First-principles data

| Crystal | System | Method | Remark | Result |
|---|---|---|---|---|
| O vacancy at the 180° domain boundary on the (010) plane in polar Pca2₁ HfO₂ | with the tetragonal pattern kept and the polar layers in register, at -2% biaxial strain across the polar axis, charge 0, defect at (0.25, 0.75, 0.25) of the non-polar parent's cell, 3-fold O site, one defect per 52 Å² of wall | HSE06 on r²SCAN+rVV10 geometries | not checked against measurements | binding energy of the defect to the domain wall, positive for attraction 0.073 eV; absolute difference in defect energy between the two domains 0.001 eV |
| α-cristobalite SiO₂(101) with a single-silanol density of 4.9 nm⁻² | reaction Al-O-H* + SiMe3(NMe2) → Al-O-SiMe3* + HNMe2 (next cycle's ligand exchange; following O-H* + AlMe3 → O-AlMe2* + CH4 and then O-AlMe2* + H2O → O-AlMe(OH)* + CH4 and then O-AlMe(OH)* + H2O → O-Al(OH)2* + CH4; the grafted Al is bonded to one O and one OH of the surface), periodic cell with a 1.63 nm² cross section | r²SCAN+rVV10 | the saddle covers only a later part of the step; the starting surface has a lower form; so low a frequency is only rough | lower bound for the imaginary frequency ν‡ at the saddle point 95 1/cm |